## free-standing 2H-WSe2 monolayer with an adsorbed Cu atom
rev-vdW-DF2 results
remark: not checked against measurements
formation energy of the neutral defect relative to bulk fcc Cu: 2.58 eV

## titanium disilicide [Fddd], indium substituting for titanium, a < b < c
RPBE results
remark: not checked against measurements
E_f − E_f,min for In sites, Ti-rich limit bounded by zero native defect formation energy: 3.10 eV
E_f − E_f,min for In sites, Si-rich limit bounded by zero native defect formation energy: 0.00 eV
formation energy relative to the most stable In site, at the midpoint of the chemical potential range: 0.58 eV